Calculated properties

* AlCu3Pt12 [P4/mmm, tetragonal]: r2SCAN mean Bader basin volume (Pt) 16.5 Å³, mean Bader basin volume (Cu) 9.9 Å³, mean Bader basin volume (Al) 4.8 Å³
* NaPuSnCl6 [P-31c]: r2SCAN+rVV10 shifted to the HSE06 gap refractive index at long wavelengths 1.81, electronic permittivity 3.28, refractive index at 589 nm 1.85, birefringence at long wavelengths 0.026, birefringence at 589 nm 0.027, Abbe number 30
* Nb3Ti3Ge2 [R32, rhombohedral]: r2SCAN bulk modulus 155 GPa
* Al3Rh2FeTi3 [P-62m, hexagonal]: r2SCAN mean Bader basin volume (Ti) 10.4 Å³, mean Bader basin volume (Fe) 19.3 Å³, mean Bader basin volume (Rh) 25.0 Å³, mean Bader basin volume (Al) 10.1 Å³
* Dy4O7BCl [P21/c, monoclinic]: r2SCAN electron density of states mass 8.2 m_e, effective density of conduction states at 300 K 5.9e+20 per cm³, distance to the next conduction band 0.00 eV, hole mass 7.6 m_e, hole density of states mass 6.7 m_e, effective density of valence states at 300 K 4.3e+20 per cm³
* ScZrSn [P4/nmm]: r2SCAN interband ε2 (0.5 eV) 37, interband ε2 (0.75 eV) 30, interband ε2 (1 eV) 22, interband ε2 (1.25 eV) 21, interband ε2 (1.5 eV) 22, interband ε2 (2 eV) 23
* SrRu2Zn2C [P4/mmm]: r2SCAN shear modulus 74.4 GPa, Young's modulus 187 GPa, Poisson ratio 0.26, density 7.49 g/cm³, hydrostatic bulk modulus 123 GPa, universal anisotropy index 0.46
* Ca10P6O24Te [P-3, trigonal]: r2SCAN shear modulus 42.9 GPa, Young's modulus 111 GPa, Poisson ratio 0.29, density 3.35 g/cm³, hydrostatic bulk modulus 86.1 GPa, universal anisotropy index 0.15
* Na4CaGe2Se6 [C2]: HSE06 theoretical least direct gap 2.82 eV, theoretical band gap with spin-orbit coupling 2.79 eV
* Al4Cu2Zr [P21/m, monoclinic]: r2SCAN formation energy -0.4 eV/atom
* Al2In3Y3 [Cmcm, orthorhombic]: r2SCAN mean interband ε2 from 800 to 2500 nm 33
* CsTa3O6(SeO3)2 [P-3m1]: r2SCAN hole mass (in the ab plane) 1.9 m_e